Computed values

Calculations on monoclinic P2Se2Te(100) (C2/m) with r2SCAN+rVV10 yield a surface energy of 0.21 J/m².
With r2SCAN+rVV10, we obtain for the (001) surface of C2F4 (P21/c) a surface energy of 0.14 J/m².
With r2SCAN+rVV10, we obtain for rhombohedral AsGa3O7(11-23) (R3m) (remark: may be polar) a surface energy of 1.56 J/m².
With r2SCAN meta-GGA, we obtain for tetragonal Mn8Rh(210) (I4/mmm) a surface energy of 1.75 J/m².
With r2SCAN+rVV10, we obtain for rhombohedral Ge7HoIr3(20-25) (R-3c) a surface energy of 1.61 J/m².
Calculations on orthorhombic Ag2S3(111) (Fdd2) with r2SCAN meta-GGA yield a surface energy of 0.21 J/m².
Calculations on α-quartz-type beryllium fluoride(10-10) with r2SCAN+U yield a surface energy of 0.92 J/m².
With r2SCAN meta-GGA, we obtain for rhombohedral Pd2Pr3Rh7(01-15) (R-3m) a surface energy of 1.77 J/m².